| Formula | Space group | lab value | Functional | Result |
|---|---|---|---|---|
| SrZr2VN5 | Cmc21 | - | r2SCAN meta-GGA | density 5.78 g/cm³; energy above competing phases 215 meV/atom; cohesive energy 5.97 eV/atom; states at Fermi level 0.10 per eV per atom |
| F6OSiTi | P2_1/c, #14 | - | r2SCAN+rVV10 | density 3.27 g/cm³; energy above competing phases 103 meV/atom; cohesive energy 5.38 eV/atom |
| BaNiAlSi2 | Pnma | - | r2SCAN meta-GGA | density 4.47 g/cm³; energy above competing phases 182 meV/atom; cohesive energy 4.29 eV/atom; states at Fermi level 0.38 per eV per atom |
| Ga2O6SiZn | Aem2, #39 | - | r2SCAN meta-GGA | density 5.44 g/cm³; cohesive energy 5.14 eV/atom |
| GaSnTi | I4/mmm, #139 | - | r2SCAN meta-GGA | density 6.71 g/cm³; energy above competing phases 104 meV/atom; cohesive energy 3.87 eV/atom; states at Fermi level 0.54 per eV per atom |
| NiTiTe4 | P-3m1 | - | r2SCAN+rVV10 | density 6.77 g/cm³; energy above competing phases 14 meV/atom; cohesive energy 3.83 eV/atom; states at Fermi level 0.43 per eV per atom |
| AsCdK2Na2Sb | R3m, #160 | - | r2SCAN meta-GGA | density 2.85 g/cm³; energy above competing phases 88 meV/atom; cohesive energy 1.97 eV/atom |
| Ge3Sb16Se30 | P3m1, #156 | - | r2SCAN+rVV10 | density 4.47 g/cm³; energy above competing phases 95 meV/atom; cohesive energy 3.01 eV/atom |
| NbRuSn | F-43m | - | r2SCAN meta-GGA | density 8.76 g/cm³; cohesive energy 5.52 eV/atom; states at Fermi level 1.518 per eV per atom |
| B4BaC4Ca | P4/mbm, #127 | - | r2SCAN meta-GGA | density 3.73 g/cm³; energy above competing phases 28 meV/atom; cohesive energy 6.29 eV/atom; states at Fermi level 0.11 per eV per atom |
| Mn2O5W | C2/c, #15 | - | r2SCAN+U | density 6.46 g/cm³; energy above competing phases 51 meV/atom |
| NiO4Te | Pnc2, #30 | - | r2SCAN+U | density 6.39 g/cm³; energy above competing phases 25 meV/atom |
| CaO5UZn | Pm, #6 | - | r2SCAN meta-GGA | density 7.04 g/cm³; energy above competing phases 58 meV/atom; cohesive energy 5.86 eV/atom |
| PrCd3O5 | Cmcm | - | r2SCAN meta-GGA | density 7.49 g/cm³; energy above competing phases 110 meV/atom; states at Fermi level 0.35 per eV per atom |
| Bi | I-43d, #220 | Bi (A7, R-3m): density 9.8 g/cm³ (293 K); Bi (R-3m): cohesive energy 207 kJ/mol, or 2.15 eV per atom (atomisation energy) | r2SCAN+rVV10 | density 10.25 g/cm³; energy above competing phases 156 meV/atom; cohesive energy 2.37 eV/atom; states at Fermi level 0.80 per eV per atom |
| AlInO5Sn | P2/m, #10 | - | r2SCAN+rVV10 | density 6.32 g/cm³; energy above competing phases 37 meV/atom; cohesive energy 5.36 eV/atom |
| Be4CCaN2 | Amm2, #38 | - | r2SCAN meta-GGA | density 2.87 g/cm³; energy above competing phases 37 meV/atom; cohesive energy 5.18 eV/atom |
| KSnN | P63mc | - | r2SCAN meta-GGA | density 4.62 g/cm³; cohesive energy 3.08 eV/atom |
| CdHoLiP2 | P3m1, #156 | - | r2SCAN meta-GGA | density 5.73 g/cm³; energy above competing phases 32 meV/atom; states at Fermi level 0.04 per eV per atom |
| O7PdTa2 | P2_1/c, #14 | - | r2SCAN+rVV10 | density 8.49 g/cm³; energy above competing phases 14 meV/atom; cohesive energy 6.44 eV/atom |
| Al6Ba3La6O35Re4Sr6 | C2/m, #12 | - | r2SCAN meta-GGA | density 6.99 g/cm³; energy above competing phases 68 meV/atom; cohesive energy 6.24 eV/atom |
| CoO5ScZr | P2_1, #4 | - | r2SCAN+U | density 4.44 g/cm³; energy above competing phases 134 meV/atom |
| rock-salt MnO | Fm-3m, #225 | density 5.364 g/cm³ (manganosite) | r2SCAN+U | density 5.38 g/cm³; energy above competing phases -60 meV/atom |
| CuLa4OP4 | Cm, #8 | - | r2SCAN+rVV10 | density 5.39 g/cm³; energy above competing phases 52 meV/atom; cohesive energy 5.66 eV/atom |
| BaGa3O5Sb | P-1, #2 | - | r2SCAN meta-GGA | density 5.23 g/cm³; energy above competing phases 68 meV/atom; cohesive energy 4.75 eV/atom |
| Ga2GeTe4 | P2_12_12_1, #19 | - | r2SCAN+rVV10 | density 5.69 g/cm³; cohesive energy 3.06 eV/atom |
| Nb3C3Sb | P4/mmm | - | r2SCAN meta-GGA | density 7.40 g/cm³; energy above competing phases 281 meV/atom; cohesive energy 6.65 eV/atom; states at Fermi level 0.39 per eV per atom |
| Co3B | Cmcm | Co3B (Pnma): density 8.131 g/cm³ (X-ray) | r2SCAN meta-GGA | density 8.47 g/cm³; energy above competing phases 44 meV/atom; cohesive energy 5.19 eV/atom; states at Fermi level 0.80 per eV per atom |
| AgLa3O5 | Pbcm, #57 | - | r2SCAN meta-GGA | density 5.92 g/cm³; energy above competing phases 15 meV/atom; cohesive energy 6.30 eV/atom |
| Fe3GaRh2O9 | P63/mcm | - | r2SCAN+U | density 6.07 g/cm³ |
| N5TaY2Zn2 | C2/m, #12 | - | r2SCAN meta-GGA | density 7.21 g/cm³; energy above competing phases 113 meV/atom; cohesive energy 5.39 eV/atom |
| AgTa2Te6Y | P-1, #2 | - | r2SCAN+rVV10 | density 7.91 g/cm³; energy above competing phases 48 meV/atom; cohesive energy 4.56 eV/atom; states at Fermi level 0.35 per eV per atom |